DFT results

Task: estimate the EV93 result for MnFe₃Ni₈ [Fmmm, orthorhombic].
Answer: average DOS within approximately ±0.4 eV of the Fermi level 0.861 states/eV per atom, spin polarisation of the electronic states near the Fermi level -45.14 % and largest local magnetic moment (spin contribution) 3.132 μ_B